Computed values

Task: estimate the LAK on r²SCAN geometries result for a Ga atom (bonded to 4 O; 3.37 Å from the defect) at an O vacancy (charge +2; the missing O was bonded to 1 In, 1 Ga and 1 Zn; nearest metals In at 2.3 Å, Zn at 2.4 Å, Ga at 2.8 Å, In at 3.1 Å and Ga at 3.4 Å) in low-density amorphous InGaZnO4 (5.24 g/cm³) (remark: such values missed their lab check; a learned potential made the glass).
Answer: ⁷¹Ga quadrupole coupling constant (C_Q) 17.8 MHz